DFT results

splitting of Si(OH)2F-OH at its Si-O bond by H2PO4⁻ dissolved in water, 1 M etchant, 3 more waters treated explicitly, associative channel
functional: r²SCAN-D4/SMD//B3LYP-D4
remark: this method missed its lab check
activation free energy at 25 °C (largest rise from the reactants or any earlier minimum): 32.6 kJ/mol
log10 of the Eyring rate constant per bond (s⁻¹) at 25 °C and 1 M etchant: 7.1

TiI4 adsorbed on Al-terminated Al3Ti(110) precovered with 3.6 CH3CH(CH2)CH3 per nm², 1.4 nm² cell
functional: optB88-vdW//rev-vdW-DF2
remark: a rough estimate, and no saddle; the path's top lies elsewhere
molecular penetration barrier of the covering layer, gas-phase reference: 0.82 eV

Q³ α-cristobalite SiO2(101) surface (4.9 SiOH nm⁻²), band of the skeletal bend at CH bonded to two C and Ru (mixed with the antisymmetric Ru-C stretch of CH bonded to two C and Ru; the higher in wavenumber of 2 such; one mode per cell) at the reacting site after the step Ru(chd)(CO)3 → Ru(chd)(CO)2* + CO (chd = 1,3-cyclohexadiene), cell covering 1.6 square nanometres
functional: DFT-PBEsol
remark: not checked against measurements; the product may have lower forms
per-cell infrared absorption intensity for light polarized normal to the surface: 0.2 km/mol

amorphous InGaZnO_x (In/Ga/Zn molar ratio 3/2/1), O atom (bonded to 1 In and 2 Ga; 2.94 Å from the defect) at an O vacancy (charge +2; the missing O was bonded to 4 In; nearest metals In at 2.4 Å, In at 2.4 Å, In at 2.6 Å, In at 2.7 Å and Ga at 3.3 Å)
functional: HSE06 on r²SCAN geometries
remark: such values missed their lab check; a learned potential made the glass; includes a lasting rearrangement of the glass
¹⁷O quadrupole coupling C_Q (eQV_zz/h): 5.89 MHz